Simulation summary

- Y6Zn3SiGe2 in C2/m: r2SCAN+D3(BJ) computed VBM–CBM gap 0.00 eV